The scandium–silicon complex (Sc_Hf–Si_Hf) in monoclinic ordered Hf0.5Zr0.5O2 (Pc) (an ordered alloy) was studied in DFT-HSE06 (remark: some electrons of Sc_Hf–Si_Hf(-3) may be the host's own; some electrons of Si_Hf(-2) may be the host's own), where its E_bind (isolated defects minus complex) for Sc_Hf^{-} + Si_Hf^{2-} → (Sc_Hf–Si_Hf)^{3-} equals -0.15 eV.
Within r2SCAN with HSE06 band edges, interstitial Ta in cubic Sc2O3 (Ia-3) is found to have a trap level Et − Ev (4+/5+) of 2.54 eV, a trap depth Ec − Et (4+/5+) of 3.16 eV, a trap level Et − Ev (3+/4+) of 3.19 eV, a trap depth Ec − Et (3+/4+) of 2.50 eV, a trap level Et − Ev (2+/3+) of 3.36 eV and a trap depth Ec − Et (2+/3+) of 2.34 eV.
A randomly mixed alloy of CuAl0.625In0.375Se2 (I-42d) was studied in DFT-HSE06, where its theoretical fundamental gap including spin–orbit effects equals 1.54 eV and its theoretical band gap bowing parameter equals 0.59 eV.
S on N's site in Ca4TiN4 (P-1) (site 2i at 0.12 0.17 0.57) was studied in DFT-HSE06 (remark: further charges may be stable), where its trap level Et − Ev (0/+) equals 2.45 eV and its trap depth Ec − Et (0/+) equals 0.03 eV.
Within DFT-HSE06, the (110) surface of MgB7 (Imma) (ending in half a plane of B over B, from the bulk band edges) is found to have an ionization potential (IP) of 5.44 eV.
the monoclinic Ba7In2Se6F8 (001) surface (C2/m) (top layer a half layer of BaF2, then Ba, from the bulk band edges) was studied in DFT-r2SCAN, where its ionization potential (IP) equals 4.32 eV.
Within DFT-r2SCAN, the shandite-type Ni3In2S2 (10-11) surface (top layer NiIn, then S) is found to have a work function Φ of 4.46 eV.
The (001) surface of MgP2 (P43212) (ending in Mg over P, from the bulk band edges) was studied in DFT-HSE06, where its electron affinity (EA) equals 2.90 eV.
the rhombohedral CuSi64 (10-11) surface (R-3m) (top layer 8 Si, then 8 Si, 8 Si, 8 Si and Cu) was studied in DFT-r2SCAN, where its surface formation energy equals 1.43 J m⁻².
the tetragonal AgCuAl2S4 (103) surface (I-42m) (top layer a half layer of Ag, then S, from the bulk band edges) was studied in DFT-r2SCAN, where its electron affinity (EA) equals 3.59 eV.
A sodium vacancy in hexagonal Na6MgS4 (P6_3mc) (site 6c at 0.47 0.53 0.33) was studied in r2SCAN with HSE06 band edges (remark: further charges may be stable), where its trap level Et − Ev (−/0) equals 1.09 eV and its trap depth Ec − Et (−/0) equals 2.47 eV.
Within r2SCAN+U, the hexagonal Ba5Mn3O12F (10-11) surface (P6_3/m) (top layer a half layer of O, then Ba, a half layer of O and O, from the bulk band edges) is found to have an ionization potential (IP) of 4.58 eV.